First-principles data

Within HSE06, an O vacancy with added F near the interface of amorphous SiO2 on amorphous InGaZnO4 (6.3 Å into the amorphous InGaZnO4 from interface 2) (remark: one site in one model; an unsure charge correction; a lower structure may be missing; not checked against measurements) is found to have a binding energy (positive if bound) relative to interstitial F 5.1 Å into the amorphous InGaZnO4, Fermi level at the VBM of amorphous InGaZnO4 of 1.61 eV and a binding energy versus interstitial F 5.1 Å into amorphous InGaZnO4, positive if bound, E_F at the center of the a-InGaZnO4 band gap of 1.61 eV.